DFT results

| Formula | Symmetry | Case | Method | Result |
|---|---|---|---|---|
| monoclinic NaTaTe2 | P21/m, #11 | - | r2SCAN+rVV10 | mean atomic volume 24.9 Å3/atom |
| triclinic Ti2ON2 | P1, #1 | neutral nitrogen vacancy (V_N) | r2SCAN | vacancy-induced Δμ_tot 0.00 μ_B |
| orthorhombic NaAgSnTe2 | Pnma, #62 | (211) surface | r2SCAN+rVV10 | γ_surf 0.43 J m-2 |
| orthorhombic MnUO4 | Imma, #74 | - | r2SCAN+U | net spin moment 0.83 μB/atom |
| Gd5Lu3O12 | R-3 | - | r2SCAN | mean atomic volume 15.0 Å3/atom |
| Co2BeAl | Fm-3m | - | r2SCAN | net spin moment 0.00 μB/atom |
| Co2MnAl | Fm-3m | - | the study of a magnetic slab (r2SCAN) | surface enhancement of the magnetic moment of the most magnetic element 0.55 μ_B |
| triclinic LaMn2AuTe2O12 | P-1, #2 | - | r2SCAN+U | E_form -1.68 eV atom⁻¹ |
| tetragonal CdZn3Sn4N8 | P-4m2, #115 | - | r2SCAN+rVV10 | mean atomic volume 13.8 Å3/atom |
| orthorhombic ZrRhAl2 | Cmcm, #63 | - | r2SCAN | mean formation energy of a set of vacancies 2.22 eV |
| orthorhombic RbCuSiTe2Se | C2221, #20 | - | r2SCAN+rVV10 | net spin moment 0.00 μB/atom |
| rhombohedral LiLa2FeO6 | R-3, #148 | element: O | r2SCAN+U | O vacancy formation energy E_vac at the surface 0.87 eV |
| orthorhombic YPdHgTe | Cmcm, #63 | no spin | r2SCAN | calculated electronic band gap 0.00 eV |
| alpha-Bi2Sn2O7 | Cc, #9 | put: donor, on: anion, density: saturated, kelvin: 300, level: hse06-edges | py-sc-fermi, on r2SCAN's energies with HSE06's band edges | log10 of the dissolved donor concentration in cm⁻³ 19.9 |
| orthorhombic CsAg2VS4 | Ama2, #40 | - | r2SCAN+rVV10 | shear modulus 6 GPa; Young's modulus (Y) 17 GPa |
| orthorhombic Sc2O3 | Pbcn, #60 | (100) surface | r2SCAN | γ_surf 1.31 J m-2 |